{"formula": "GaTaO4", "sg": "Pnc2", "xc": "DFT-r2SCAN", "quadrupole coupling size (Ta) [MHz]": 2113, "highest NQR line (Ta) [MHz]": 445}
{"formula": "MgAg₄Ga", "sg": "P4/mmm, #123", "xc": "DFT-r2SCAN", "resistivity times mean free path along worst axis [×10⁻¹⁶ Ω m²]": 11.4}